First-principles data

Compound & Space group & System & Functional & Result \\
\hline
tetragonal ScZrRu$_2$ & P4/mmm & - & MACE-MPA-0 (machine-learned potential) & formation energy from the elements -0.64 eV/atom \\
tetragonal Ag$_2$BiGaTe$_4$ & I$\bar{4}$ & - & MACE-MPA-0 (machine-learned potential) & atomic volume 35.9 A^3/atom \\
trigonal TiRe$_3$S$_6$Te$_2$ & P3m1 & - & BEEF-vdW & atomic volume 21.1 A^3/atom \\
tetragonal Cu$_2$HgPbSe$_4$ & I$\bar{4}$2m & - & r2SCAN & electronic density of states near the Fermi level (within about 0.2 eV) 0.258 states/eV per atom \\
hexagonal CoPd$_5$ & P$\bar{6}$2m & - & PBEsol+SOC & magnetic moment per atom 0.64 μB/atom \\
NbAuAl & P-6m2 & on the lattice of HfAuAl & PBEsol & calculated energy gap 0.00 eV \\
Ga3AlN3As & Pm & - & r2SCAN & average distance from Ga to its 2 nearest neighbors 1.999 Å \\
orthorhombic ordered Ga$_{0.5}$Al$_{0.5}$N & Pmn2$_1$ & - & r2SCAN & atomic volume 10.9 A^3/atom \\